| compound | case | method | remark | IAO atomic charge of nitrogen in the electronic ground state [e] |
|---|---|---|---|---|
| SiO2/Si3N4 stack | N atom (bonded to 2 Si at 1.69 to 1.75 Å and 1 Al at 1.76 Å; bonded to the added Al; 3.0 Å into the amorphous Si3N4 from the interface) at a Si dangling bond (backed by three N) with Al in place of the Si (charge 0; 1.8 Å into the amorphous Si3N4 from the interface) in a stack | HSE06 | one small model of the interface | -1.16 |
| Si(001)–Si4O5N2 interface | N atom (bonded to 3 Si at 1.72 to 1.76 Å; 3.4 Å from the defect's centre; 3.9 Å into the amorphous Si4O5N2 from the interface) at an N dangling bond (backed by two Si) with added F (charge 0; 3.7 Å into the amorphous Si4O5N2 from the interface) in a stack | HSE06 | one small model of the interface | -1.13 |
| SiO2/Al0.25Ga0.75N structure with polar interfaces | N atom (bonded to 1 Si at 1.74 Å, 1 Al at 2.00 Å and 2 Ga at 2.02 to 2.05 Å; bonded to the added Si; 1.3 Å into the Al0.25Ga0.75N from the interface at the metal face (0001) of Al0.25Ga0.75N) at a Ga dangling bond (backed by three N) with Si in place of the Ga (charge +2; 1.6 Å into the Al0.25Ga0.75N from the interface at the metal face (0001) of Al0.25Ga0.75N) in a stack | HSE06 | one small model of the interface | -0.96 |
| amorphous In2O3 capped with amorphous HfO2 | added N atom (bonded to 1 O at 1.46 Å, 1 In at 2.08 Å and 2 Hf at 2.16 to 2.52 Å; 0.4 Å into the amorphous In2O3 from the interface) at an O vacancy with 2 N in place of 2 O beside it (charge +2; 0.6 Å into the amorphous In2O3 from the interface) in a stack | HSE06 | one small model of the interface; includes a wider rearrangement of the stack | -0.57 |
| Si3N4 on the polar faces of GaN | N atom (bonded to 2 Si at 1.73 to 1.74 Å and 1 Ga at 1.88 Å; 0.0 Å from the defect's centre; 1.1 Å into the amorphous Si3N4 from the interface at the Ga face (0001) of GaN) at an N dangling bond (backed by two Si and one Ga) (charge -1; 1.1 Å into the amorphous Si3N4 from the interface at the Ga face (0001) of GaN) in a stack | HSE06 | one small model of the interface | -1.08 |
| nitrided SiO2/4H-SiC(11-20) | N atom (bonded to 1 H at 1.03 Å and 3 Si at 1.88 to 1.90 Å; bonded to the added H; 0.8 Å into the 4H-SiC from the interface) at interstitial H (charge +1; at the interface) in a stack | HSE06 | one small model of the interface | -0.88 |